Computed values

Formula & Space group & System & Method & Remark & Result & expt. \\
\hline
AlP (aluminum phosphide) & P42/mnm & - & DFT-PBEsol & - & ΔE_f -0.50 eV/atom & AlP (cubic, F-43m): formation enthalpy -164.4 kJ/mol (298 K) \\
Co2CrSe4 & P-42m & - & r2SCAN+rVV10 & doubtful & N(E) within ~0.2 eV of E_F 0.531 states/eV per atom; spin polarisation near the Fermi level -33.18 %; maximum site-projected spin moment 1.985 Bohr magnetons & - \\
GeO4Ti & I-4m2 & -1% isotropic strain within the (001) plane & DFT (LDA) & - & strain-induced change in total energy 1.996 meV atom⁻¹; ⟨σ_∥⟩ (tension positive) -2.975 GPa & - \\
ZrAu3 & I4/mmm & - & MACE-MPA-0 (machine-learned potential) & without LO-TO splitting & top zone-centre optical mode 144 cm^-1 & - \\